RbLiSO₄ (rubidium lithium sulfate) (P2₁/c)
functional: DFT-HSE06
theoretical bandgap: 7.2 eV

La8Co3Ir (Cm)
functional: DFT-r2SCAN
ΔHf: -0.1 eV per atom

Fr2TcBr6 (Fm-3m)
functional: r2SCAN+rVV10 shifted to the HSE06 gap
direct absorption edge (α = 10 μm⁻¹): 3.04 eV
linear absorption coefficient (direct transitions, 589 nm): 0.00 per μm
ideal PCE at 0.5 μm absorber thickness (direct transitions only): 4.8 %

LaSiBi (Cmcm)
functional: r2SCAN+rVV10
R(450 nm): 49 %
R(550 nm): 45 %
R(633 nm): 47 %
R(650 nm): 47 %

Li2PaTiS4 (P2/m)
functional: DFT-HSE06
theoretical bandgap: 0.7 eV

zirconium nickel silicide (Zr₂Ni₃Si) (R3̄m)
functional: DFT-r2SCAN
R(450 nm): 53 %
R(550 nm): 52 %
R(633 nm): 59 %
R(650 nm): 60 %

Mg2HgCdS4 (I-42m)
functional: DFT-r2SCAN
linear pressure coefficient of Eg: 50.6 meV/GPa
theoretical volume deformation potential of the band gap aV: -3.01 eV
theoretical slope of the minimum direct gap vs. ln(V/V0): -3.01 eV
bulk modulus B: 59.4 GPa

Tl2InNpI6 (R3)
functional: r2SCAN+U
net magnetic moment μ: 0.4 μB/atom

lithium strontium mercury fluoride (LiSrHg₂F₈) (P1̄)
functional: DFT-r2SCAN
Sr 4d projected DOS at the Fermi level (states/eV per Sr atom): 0.035
Hg 5d projected DOS at the Fermi level (states/eV per Hg atom): 0.88
F 2p projected DOS at the Fermi level (states/eV per F atom): 0.45

Sc₂SbO (Pmmn)
functional: DFT-r2SCAN
R(450 nm): 38 %
R(550 nm): 37 %
R(633 nm): 35 %
R(650 nm): 36 %

MnH₂P₂O₇ (manganese dihydrogen diphosphate) (C2/c)
functional: r2SCAN+U
B/G ratio: 1.85
compressional wave velocity: 6.04 km s⁻¹
shear wave velocity: 3.38 km s⁻¹
average sound speed v_avg: 3.77 km s⁻¹
Debye temperature: 507 K
κL,min: 1.5 W/m·K

K2OsBr6 (C2/m)
functional: r2SCAN+rVV10
electron effective mass: 5.70 m0

YVMnSi2 (I-4m2)
functional: DFT-r2SCAN
Vzz(Mn): 2.90 ×10²¹ V/m²
Mn quadrupolar asymmetry parameter ηQ: 0.00
absolute value of the nuclear quadrupole coupling constant of manganese: 23.2 MHz
highest ν_NQR(Mn): 6.95 MHz
Vzz(Si): -2.09 ×10²¹ V/m²
Si quadrupolar asymmetry parameter ηQ: 0.99

Ba-Mg-Zn-Al compound Ba₂Mg₆ZnAl (R3̄m)
functional: DFT-r2SCAN
absolute value of the nuclear quadrupole coupling constant of magnesium: 7.94 MHz
highest ν_NQR(Mg): 2.36 MHz
Vzz(Zn): 0.74 ×10²¹ V/m²
Zn quadrupolar asymmetry parameter ηQ: 0.00
absolute value of the nuclear quadrupole coupling constant of zinc: 2.19 MHz
highest ν_NQR(Zn): 0.656 MHz

silver magnesium indium selenide (AgMgIn₄Se₈) (R3m)
functional: r2SCAN+rVV10
Vzz(Ag): 0.52 ×10²¹ V/m²
Ag quadrupolar asymmetry parameter ηQ: 0.00
Vzz(Mg): -0.05 ×10²¹ V/m²
Mg quadrupolar asymmetry parameter ηQ: 0.00
absolute value of the nuclear quadrupole coupling constant of magnesium: 0.218 MHz
highest ν_NQR(Mg): 0.065 MHz

Sc-Ir-Pd-Sn compound ScIrPdSn (F4̄3m)
functional: DFT-r2SCAN
ratio of absorption cross-section to particle volume for a small sphere suspended in water at wavelengths of 400 to 700 nm: 15 μm²/μm³
ratio of absorption cross-section to particle volume for a small sphere suspended in water at wavelengths of 700 to 1350 nm: 10 μm²/μm³